Simulation summary

With HSE06 ΔSCF on r2SCAN geometries, we obtain for an In atom (with a share of the trapped electrons; neighbours O at 2.13, 2.18, 2.24 and 2.39 Å; nearest metal Ga at 2.73 Å; 1.68 Å from the defect) at an O vacancy (charge 0; the missing O was bonded to 2 In and 1 Ga; nearest metals Ga at 1.5 Å, In at 1.7 Å, In at 2.2 Å, Ga at 3.3 Å and Ga at 3.5 Å) in amorphous In-Ga-Zn oxide (In:Ga:Zn = 1:1:2) (remark: not checked against measurements; a learned potential made the glass) a core-level In 3d binding-energy shift (relative to its element's mean in the defect-free film) of -0.33 eV.
Calculations on Pd_Ti in rutile TiO₂ (space group #136) (charge -2, spin 1, about D2h symmetry, nucleus: Ti with 6 O at 1.86 to 2.00 Å, 3.57 Å from the atom with the most spin, mean of 4 alike) with DD-PBE0 on HSE06 geometries yield a net spin on the atom (in its Voronoi cell) of 0.031 electrons.